Calculated properties

- Si(100)-(2×1), with one H on each dimer atom, C atom (in C5H6F3O2; bonded to H, O and 2 C) of reacted trifluoroacetylacetone (enol) (turned into C5H6F3O2 (with H from the slab, on Si)), coverage 0.85 per nm²: r2SCAN ΔSCF on r2SCAN+rVV10 geometries (remark: its lab check passed, but had no case like this; other products may be lower) C 1s binding energy (referenced to the vacuum level of the adsorbate-free surface, calibrated to one measured line) 291.73 eV
- (-111)-oriented monoclinic HfO2 after surface hydroxylation (2.3 × 10¹⁴ terminal and 2.3 × 10¹⁴ bridging OH groups/cm²), C atom (in C10H24MoN3; bonded to 3 H and C; 2.3 Å above the adsorbate-free surface's top heavy atom; one of 3 alike) of the adsorbed product of the step O-H* + Mo(NtBu)2(NMe2)2 → O-Mo(NtBu)2(NMe2)* + HNMe2, coverage 0.76 per nm²: r2SCAN ΔSCF on r2SCAN+rVV10 geometries (remark: its lab check passed, but had no case like this; the product may have lower forms) C 1s binding energy (referenced to the vacuum level of the adsorbate-free surface, calibrated to one measured line) 289.42 eV
- hydroxylated α-cristobalite SiO2(101) (single silanols, 4.9 OH/nm²), C atom (in C7H13N2Zr; bonded to H, 2 C and Zr; one of 5 alike) of the adsorbed product of the step O-Zr(C5H5)(NMe2)2* + NH3 → O-Zr(C5H5)(NH2)(NMe2)* + HNMe2 (earlier: ZrCp(NMe2)3 binds at O-H and loses NMe2 as HNMe2), coverage 0.61 per nm²: HSE06 ΔSCF on r2SCAN+rVV10 geometries (remark: its lab check passed, but had no case like this; the product may have lower forms) C 1s binding energy (referenced to the vacuum level of the adsorbate-free surface, calibrated to one measured line) 290.34 eV
- clean Ir(111), C atom (bonded to 3 C and Ru; one of 2 alike) of intact adsorbed Ru(EtCp)2, coverage 0.98 per nm²: r2SCAN ΔSCF on r2SCAN+rVV10 geometries (remark: its lab check passed, but had no case like this; partly dissociated, with a bond stretched by over 18%; at best metastable, as a reacted form is lower; the hole is probably overscreened in this small cell; a charge-transfer final state, so the main line may lie higher) C 1s core-electron binding energy (CEBE) from EF on a scale anchored to one measured line 285.35 eV
- clean Mo(110), C atom (bonded to 3 H and C; one of 2 alike) of intact adsorbed iPrOH, coverage 0.89 per nm²: RPBE ΔSCF on r2SCAN+rVV10 geometries (remark: the hole is probably overscreened in this small cell) C 1s core-electron binding energy (CEBE) from EF on a scale anchored to one measured line 285.57 eV
- amorphous InGaZnO4 with a surface OH density of 6.9 nm⁻², C atom (bonded to 3 H and Ga; one of 3 alike) of intact adsorbed GaMe3, coverage 0.86 per nm²: HSE06 ΔSCF on r2SCAN+rVV10 geometries (remark: its lab check passed, but had no case like this; one small patch, and a learned potential made the glass; the surface is metastable, as it has a lower form; at best metastable, as a reacted form is lower) C 1s binding energy (referenced to the vacuum level of the adsorbate-free surface, calibrated to one measured line) 288.29 eV
- bare alpha-Al2O3 (0001), C atom (bonded to 3 H and C) of intact adsorbed acetic acid, coverage 0.73 per nm²: PBEsol ΔSCF on r2SCAN+rVV10 geometries (remark: at best metastable, as a reacted form is lower) C 1s binding energy (referenced to the vacuum level of the adsorbate-free surface, calibrated to one measured line) 291.13 eV
- clean W(110), C atom (bonded to 2 O, and to 2 W of the surface) of intact adsorbed CO2, coverage 0.88 per nm²: RPBE ΔSCF on r2SCAN+rVV10 geometries (remark: its lab check passed, but had no case like this; at best metastable, as a reacted form is lower) C 1s core-electron binding energy (CEBE) from EF on a scale anchored to one measured line 285.75 eV
- clean (110)-oriented NiAl surface, C atom (bonded to 2 H and O, and to Ni of the surface) of intact adsorbed HCHO, coverage 1.08 per nm²: PBEsol ΔSCF on r2SCAN+rVV10 geometries (remark: its lab check passed, but had no case like this) C 1s core-electron binding energy (CEBE) from EF on a scale anchored to one measured line 284.53 eV
- clean Ru(0001), C atom (in C6H18HfN3; bonded to 3 H and N; C-N 1.45 Å; one of 5 alike) of the adsorbed product of the step Hf(NMe2)4 → Hf(NMe2)3* + NMe2*, coverage 0.99 per nm²: r2SCAN ΔSCF on r2SCAN+rVV10 geometries (remark: its lab check passed, but had no case like this; the product may have lower forms; the hole is probably overscreened in this small cell; a charge-transfer final state, so the main line may lie higher) C 1s core-electron binding energy (CEBE) from EF on a scale anchored to one measured line 286.43 eV
- clean (110)-oriented RuAl surface, C atom (in C2H5; bonded to 2 H and C, and to 2 Ru of the surface) of reacted ZnEt2 (split into C2H5Zn (on Ru) and C2H5 (on Ru)), coverage 1.00 per nm²: r2SCAN ΔSCF on r2SCAN+rVV10 geometries (remark: its lab check passed, but had no case like this; other products may be lower) C 1s core-electron binding energy (CEBE) from EF on a scale anchored to one measured line 284.68 eV
- distorted cubic TaN(100) without adsorbates, C atom (in C3H9Si; bonded to 3 H and Si; C-Si 1.92 Å) of reacted SiMe3(NHSiMe3) (split into C3H10NSi (on Ta) and C3H9Si (on Ta)), coverage 0.65 per nm²: RPBE ΔSCF on r2SCAN+rVV10 geometries (remark: its lab check passed, but had no case like this; the thin slab distorts; the surface is metastable, as it has a lower form; the slab is probably too thin, so it may be 0.4 eV off; other products may be lower) C 1s core-electron binding energy (CEBE) from EF on a scale anchored to one measured line 284.48 eV
- gaseous trimethyl(pyrrolidino)silane (SiMe3(NC4H8)), C atom (bonded to 3 H and Si; one of 3 alike), isolated molecule: HSE06 ΔSCF on r2SCAN+rVV10 geometries vacuum-referenced C 1s core-level binding energy calibrated against one experimental peak 289.59 eV, carbon 1s core-electron binding energy shift (ΔCEBE) from C bonded to 4 H in gaseous CH4 -1.25 eV
- clean (100)-oriented TiN surface, C atom (bonded to O and Ru, and to Ti of the surface) of intact adsorbed tricarbonyl(1,3-cyclohexadiene)ruthenium, coverage 0.86 per nm²: PBEsol ΔSCF on r2SCAN+rVV10 geometries (remark: its lab check passed, but had no case like this) C 1s core-electron binding energy (CEBE) from EF on a scale anchored to one measured line 285.08 eV
- clean (10-10)-oriented AlN surface, C atom (bonded to 3 H and Ga; one of 2 alike) of intact adsorbed GaMe3, coverage 1.08 per nm²: HSE06 ΔSCF on r2SCAN+rVV10 geometries (remark: its lab check passed, but had no case like this; partly dissociated, with a bond stretched by over 18%; at best metastable, as a reacted form is lower) C 1s binding energy (referenced to the vacuum level of the adsorbate-free surface, calibrated to one measured line) 288.43 eV
- bare Rh(111), C atom (in C2H5Zn; bonded to 3 H and C) of the adsorbed product of the step ZnEt2 → ZnEt* + Et*, coverage 1.01 per nm²: r2SCAN ΔSCF on r2SCAN+rVV10 geometries (remark: its lab check passed, but had no case like this; the product may have lower forms) C 1s core-electron binding energy (CEBE) from EF on a scale anchored to one measured line 283.98 eV